formula & space group & system & theory & remark & substitution energy [eV] \\
\hline
Ta3WIr4 & Pmmm, No. 47 & Au_Ir (next to 4 Ir, 6 Ta and 2 W), sublattice concentration 1/16 & HSE06 & - & 1.42 \\
ZrTe & P-6m2 & Sc substituting for Zr, 1 in 18 & rev-vdW-DF2 & doubtful: it includes the strain energy of another functional's geometry & -0.41 \\
Sc5MoN6 & C2/m, No. 12 & P_N (site 2 of 2), sublattice concentration 1/18 & r²SCAN+D3(BJ)-ATM & doubtful: it includes the strain energy of another functional's geometry & 3.55 \\
Zn3BPO7 & Cm & Se substituting for O (site 1 of 9), 1 in 28 & r²SCAN & - & 3.88 \\
In5AlAs4Sb2 & P3m1, No. 156 & Pb_In (site 2 of 5), sublattice concentration 1/15 & GAM & doubtful & 0.85 \\
Nb4O5 & P42/nmc, No. 137 & Ru_Nb, sublattice concentration 1/16 & OFR2 & doubtful: it includes the strain energy of another functional's geometry & 3.38 \\
HfNi2Si2 & I4/mmm, No. 139 & Bi_Ni, sublattice concentration 1/10 & LDA & doubtful: it includes the strain energy of another functional's geometry & 5.87 \\
MgAl2O4 & Cmcm, No. 63 & Au_Al, sublattice concentration 1/12 & PBEsol & - & 9.81 \\